Simulation summary

- La₄O₂STe₃ (Cm, No. 8): DFT (r2SCAN) average distance from S to its 7 nearest neighbors 3.208 Å, average distance from Te to its 7 nearest neighbors 3.333 Å